Simulation summary

## quartz (silicon(IV) oxide) in P3221, trigonal, sulfur–tin defect pair (S(O)–Sn(Si)), charge -1, spin 1/2, about C1 symmetry, nucleus: Si with 4 O at 1.57 to 1.63 Å, 3.37 Å from the atom with the most spin
HSE06 results
remark: the isotropic part lacks core polarization
isotropic part of the ²⁹Si hyperfine tensor: -9.04 MHz
axial component b of the ²⁹Si hyperfine tensor (A∥ = a + 2b): -0.49 MHz

## N vacancy decorated with 2 F atoms in the interfacial region of SiO2 on GaN(1-100), z = 0.5 Å into GaN, with z = 0 at interface 1
TASK results
remark: one site in one model; a metastable level in HSE06; its depth differs with its charge; the same calculation in HSE06 missed its lab check
Fermi level position above the GaN VBM where the stable charge state changes between 0 and -1: 2.00 eV

## MgCp2 adsorbed on bare β-Ga2O3(010), coverage 0.73 per nm², intact
r2SCAN+rVV10 results
remark: partly dissociated, with a bond stretched by over 18%; the surface is metastable, as it has a lower form; a bond of the surface opens
surface deformation energy: 2.38 eV
adsorbate preparation energy: 4.08 eV
adsorbate-surface interaction energy relative to the deformed fragments: -10.62 eV
non-local van der Waals contribution to the adsorption energy: -0.57 eV

## non-crystalline Ga-Zn oxide of metal composition Ga:Zn = 1:1, O atom (bonded to 2 Ga and 1 Zn; 2.96 Å from the defect) at an O vacancy holding one H (charge -1; as H on metal; the missing O was bonded to 1 Ga and 3 Zn; nearest metals Ga at 1.8 Å, Zn at 2.6 Å, Zn at 2.6 Å, Zn at 2.7 Å and Ga at 2.8 Å)
r²SCAN results
remark: not checked against measurements; a learned potential made the glass; metals trap two of the electrons; includes a lasting rearrangement of the glass; without the cell's charged background, about 0.2 eV higher per unit of positive charge; with the core hole its sign may differ
initial-state O 1s core-level binding energy shift relative to the O average in the defect-free film: 0.01 eV
initial-state O 1s core-level shift (CLS) from the same atom's binding energy in the pristine structure: 0.20 eV

## adsorbate-free cubic-phase TaN(100) with structural distortion, W atom (bonded to 5 Cl, and to N and 2 Ta of the surface) of intact adsorbed WCl5, at a coverage of 0.65/nm²
r2SCAN ΔSCF on r2SCAN+rVV10 geometries results
remark: its lab check passed, but had no case like this; the thin slab distorts; the surface is metastable, as it has a lower form; the slab is probably too thin, so it may be 0.4 eV off; its calibration, in a metal, may not carry over; less sure for a transition metal in a compound
binding energy of the W 4f7/2 photoemission line (zero at the Fermi level, calibrated using one measured line): 31.98 eV

## β-trisilicon tetranitride in P63/m, hexagonal, zinc-for-silicon substitution (Zn(Si)), neutral defect with 2 unpaired electrons, concentration 1 × 10²⁰ cm⁻³, directionally averaged
HSE06 (partly with r2SCAN force constants) + T-matrix and Boltzmann transport results
remark: the same calculation in r2SCAN missed its lab check; leaves out scattering by the defect's spin or reorientation; may not be converged in the phonon mesh; this method makes the pure crystal's conductivity far too high; the force constants are rough
lattice thermal conductivity (T = 300 K, boundary mean free path Λb = 20 nm): 15.7 W/mK
lattice thermal conductivity (T = 300 K, boundary mean free path Λb = 100 nm): 26.4 W/mK
lattice thermal conductivity (T = 300 K, boundary mean free path Λb = 1000 nm): 40.6 W/mK

## InGaZnO4 in the amorphous state, O atom (bonded to 1 In and 2 Ga; 2.58 Å from the defect) at interstitial H (charge +1; as a hydroxyl; nearest metals Zn at 2.6 Å, In at 2.6 Å, Ga at 2.6 Å, In at 2.7 Å and Zn at 2.8 Å)
HSE06 on r2SCAN geometries results
remark: such values missed their lab check; a learned potential made the glass; includes a lasting rearrangement of the glass
nuclear quadrupole coupling constant C_Q of ¹⁷O: 5.42 MHz

## Ag monomer at a close-packed step on Pt(100)
transition-state theory on RPBE with r2SCAN+rVV10's prefactor results
remark: the same calculation in r2SCAN+rVV10 missed its lab check on barriers
hop-over (roll-over) step-descent rate per path at 25 °C: 69000 s⁻¹
hop-over (roll-over) step-descent rate per path at 100 °C: 2.3e+06 s⁻¹
hop-over (roll-over) step-descent rate per path at 250 °C: 1.2e+08 s⁻¹
hop-over (roll-over) step-descent rate per path at 400 °C: 1.1e+09 s⁻¹

## amorphous In-Ga-Zn-O (In:Ga:Zn = 1:3:6), O atom (bonded to 1 In, 1 Ga and 2 Zn at 1.87 to 2.15 Å), quenched structure 8, no defects
HSE06 on r2SCAN geometries results
remark: such values missed their lab check; a learned potential made the glass
nuclear quadrupole coupling constant C_Q of ¹⁷O: 2.72 MHz

## amorphous In-Ga-Zn-O (In:Ga:Zn = 3:2:1), O atom (of a hydroxyl; neighbours In at 2.17 Å (which has 6 O), In at 2.19 Å (6 O), In at 2.34 Å (5 O); H at 0.992 Å; 0.99 Å from the defect) at interstitial H (charge -1; as a hydroxyl; nearest metals In at 2.5 Å, In at 2.6 Å, Ga at 2.6 Å, In at 2.6 Å and In at 2.8 Å)
LAK on r2SCAN geometries results
remark: such values missed their lab check; a learned potential made the glass; it may ionize in a larger cell; metals trap two of the electrons, and in HSE06 such forms are almost never as stable as charge +1
nuclear quadrupole coupling constant C_Q of ¹⁷O: -4.75 MHz
asymmetry ηQ of the quadrupole coupling tensor: 0.41

## amorphous Ta3N5, one N2 molecule, at one cell's lowest site, centred 2.73 Å from the nearest atom of the undisturbed glass, closest contact N to Ta 2.56 Å
r2SCAN on r2SCAN+rVV10 geometries results
remark: not checked against measurements; a learned potential made the glass; for the intact gas, which may also react with the glass
ΔE_sol (free gas → dissolved state, negative if exothermic): 0.26 eV

## uncoated rutile-phase TiO2(110), ordered monolayer of the sulfonic acid C6H6O3S (R-SO3H → RSO3* + H*, R = phenyl, H* on a surface anion)
BEEF-vdW on rev-vdW-DF2 geometries results
remark: this kind of calculation missed its lab check; sensitive to the slab's thickness; at one density or more, not every molecule is bonded to the surface; at one density or more, protons moved, so the layer isn't quite the equation's product
energetically most favorable coverage on a per-molecule basis (out of 2.61, 3.49 and 5.23): 2.61 molecules/nm²

## polar orthorhombic (Pca21) Hf0.5Zr0.5O2, clamped to the polar phase's (101) plane at +3% biaxial strain, in its own lowest orientation, one quasi-random Hf16Zr16O64 cell
LDA results
remark: not checked against measurements
energy relative to the polar o-phase (Pca2_1) film: 0.0 meV per formula unit

## SiH3(NiPr2) adsorbate on Si(110) with a complete Si–H termination layer, associative (non-dissociative) adsorption at 0.80 nm⁻²
RPBE-D3//r2SCAN+rVV10 results
remark: not checked against measurements
adsorption energy E_ads (negative = exothermic): -0.41 eV

## aqueous ligand substitution [Sb(C2H3O2)(OH)2(H2O)] + C2H4O2 → [Sb(C2H3O2)2(OH)(H2O)] + H2O, ligand, in any protonation state: acetate
r2SCAN-D4/SMD//B3LYP-D4 with 12 explicit outer waters results
remark: not checked against measurements, and ωB97M-V/SMD's mean absolute error on binding constants is 2.5 log units
log K value for the reaction at 25 °C: -0.6

## amorphous In-Ga-Zn oxide (In:Ga:Zn = 2:1:1), O atom (bonded to 1 In, 1 Ga and 1 Zn; 2.87 Å from the defect) at interstitial H (charge +1; as a hydroxyl; nearest metals Zn at 2.5 Å, In at 2.6 Å, Zn at 2.7 Å, Ga at 2.9 Å and Zn at 2.9 Å)
HSE06 on r2SCAN geometries results
remark: such values missed their lab check; a learned potential made the glass; includes a lasting rearrangement of the glass
nuclear quadrupole coupling constant C_Q of ¹⁷O: 4.47 MHz